DFT results

Compound, Space group, System, Method, Remark, Result
Co3CuGa4, Im-3m, (110) surface, DFT (r2SCAN), "on the CoGa side of (110), next to Co", H2 dissociation barrier relative to the adsorbed molecule at the r2SCAN level 0.13 eV; DFT-r2SCAN transition-state energy for bond cleavage in H2 -0.18 eV; r2SCAN dissociative adsorption energy of H2 (adjacent fragments) -0.37 eV
Y13HfGe7Se7, "C2, monoclinic", (010) surface, DFT (r2SCAN), "on the first side of (010), next to Ge and Hf", H2 dissociation barrier relative to the adsorbed molecule at the r2SCAN level 0.34 eV; r2SCAN dissociative adsorption energy of H2 (adjacent fragments) -0.07 eV; DFT-r2SCAN transition-state energy for bond cleavage in H2 -0.02 eV
Sc4GeTe3, Cmmm, (201) surface, DFT (r2SCAN), "on (201), next to Ge and Sc", H2 dissociation barrier relative to the adsorbed molecule at the r2SCAN level 0.75 eV; r2SCAN activation energy for H2 dissociation from the gas phase 0.53 eV; r2SCAN dissociative adsorption energy of H2 (adjacent fragments) 0.44 eV; DFT-r2SCAN transition-state energy for bond cleavage in H2 0.53 eV
RhPdCu3Be5, "R3m, rhombohedral", (11-20) surface, DFT (r2SCAN), "on (11−20), next to Rh", H2 dissociation barrier relative to the adsorbed molecule at the r2SCAN level 0.01 eV; DFT-r2SCAN transition-state energy for bond cleavage in H2 -0.51 eV
Mg5Ta3N8, R-3m, (01-12) surface, DFT (r2SCAN), "on the Mg3TaN4 side of (01−12), next to N and Ta", H2 dissociation barrier relative to the adsorbed molecule at the r2SCAN level 0.37 eV; r2SCAN activation energy for H2 dissociation from the gas phase 0.3 eV; DFT-r2SCAN transition-state energy for bond cleavage in H2 0.30 eV
Co2GeSe, "Pmn21, orthorhombic", (101) surface, DFT (r2SCAN), "on the Ge side of (101), next to Co", H2 dissociation barrier relative to the adsorbed molecule at the r2SCAN level 0.21 eV; DFT-r2SCAN transition-state energy for bond cleavage in H2 0.08 eV; r2SCAN dissociative adsorption energy of H2 (adjacent fragments) 0.08 eV
RhPdCu2ZnAl3, "P4mm, tetragonal", (110) surface, DFT (r2SCAN), "on (110), next to Rh", H2 dissociation barrier relative to the adsorbed molecule at the r2SCAN level 0.01 eV; r2SCAN dissociative adsorption energy of H2 (adjacent fragments) -0.61 eV; DFT-r2SCAN transition-state energy for bond cleavage in H2 -0.38 eV
MnRh2Ga2Al2, "R-3m, rhombohedral", (01-15) surface, DFT (r2SCAN), "on (01−15), next to Rh", H2 dissociation barrier relative to the adsorbed molecule at the r2SCAN level 0.09 eV; DFT-r2SCAN transition-state energy for bond cleavage in H2 -0.28 eV
Cu2NiSn, "F-43m, cubic", (110) surface, DFT (r2SCAN), "on (110), next to Ni", H2 dissociation barrier relative to the adsorbed molecule at the r2SCAN level 0.03 eV; DFT-r2SCAN transition-state energy for bond cleavage in H2 -0.17 eV
TlCu7Pd24S14, "Cm, monoclinic", (001) surface, DFT (r2SCAN), "on the TlPd2 side of (001), next to Pd", H2 dissociation barrier relative to the adsorbed molecule at the r2SCAN level 0.34 eV; DFT-r2SCAN transition-state energy for bond cleavage in H2 -0.16 eV; r2SCAN dissociative adsorption energy of H2 (adjacent fragments) -0.32 eV
Cu4Pd12S7, "I-43m, cubic", (111) surface, DFT (r2SCAN), "on the S side of (111), next to Pd", H2 dissociation barrier relative to the adsorbed molecule at the r2SCAN level 0.24 eV; DFT-r2SCAN transition-state energy for bond cleavage in H2 -0.31 eV; r2SCAN dissociative adsorption energy of H2 (adjacent fragments) -0.45 eV
Cs3InO3, "P21/c, monoclinic", (100) surface, DFT (r2SCAN), "on (100), next to Cs and O", H2 dissociation barrier relative to the adsorbed molecule at the r2SCAN level 0.01 eV; r2SCAN dissociative adsorption energy of H2 (adjacent fragments) -0.44 eV; DFT-r2SCAN transition-state energy for bond cleavage in H2 -0.15 eV
Sc4SeS4, "C2221, orthorhombic", (110) surface, DFT (r2SCAN), "on (110), next to Sc", H2 dissociation barrier relative to the adsorbed molecule at the r2SCAN level 0.51 eV; r2SCAN activation energy for H2 dissociation from the gas phase 0.27 eV; r2SCAN dissociative adsorption energy of H2 (adjacent fragments) 0.19 eV; DFT-r2SCAN transition-state energy for bond cleavage in H2 0.27 eV
RhV7S14, "P-3, trigonal", (0001) surface, DFT (r2SCAN), "on the Rh side of (0001), next to Rh", H2 dissociation barrier relative to the adsorbed molecule at the r2SCAN level 0.21 eV; DFT-r2SCAN transition-state energy for bond cleavage in H2 -0.20 eV; r2SCAN dissociative adsorption energy of H2 (adjacent fragments) -0.40 eV
Ba2LaTaO6, "P21/c, monoclinic", (010) surface, DFT (r2SCAN), "on (010), next to Ba, La and O", H2 dissociation barrier relative to the adsorbed molecule at the r2SCAN level 0.08 eV; DFT-r2SCAN transition-state energy for bond cleavage in H2 -0.05 eV
RuSbAs, "Pmn21, orthorhombic", (110) surface, DFT (r2SCAN), "on (110), nearest to Ru", H2 dissociation barrier relative to the adsorbed molecule at the r2SCAN level 0.12 eV; r2SCAN dissociative adsorption energy of H2 (adjacent fragments) -0.53 eV; DFT-r2SCAN transition-state energy for bond cleavage in H2 -0.52 eV
BaSr2SiO5, "I4/mcm, tetragonal", (101) surface, DFT (r2SCAN), "on (101), next to O and Sr", H2 dissociation barrier relative to the adsorbed molecule at the r2SCAN level 0.08 eV; DFT-r2SCAN transition-state energy for bond cleavage in H2 -0.09 eV
YNiGe2, "Cmcm, orthorhombic", (131) surface, DFT (r2SCAN), "on (131), next to Ni", H2 dissociation barrier relative to the adsorbed molecule at the r2SCAN level 0.26 eV; DFT-r2SCAN transition-state energy for bond cleavage in H2 -0.14 eV
SrLa2Y5NiBi6S2, "P63mc, hexagonal", (0001) surface, DFT (r2SCAN), "on the first side of (0001), next to Sr", H2 dissociation barrier relative to the adsorbed molecule at the r2SCAN level 0.00 eV; DFT-r2SCAN transition-state energy for bond cleavage in H2 -0.09 eV